Calculated properties

Task: estimate the r²SCAN+rVV10 result for orthorhombic B1 Li2 O3 Rb1 in #62.
Answer: computed Eg 5.1 eV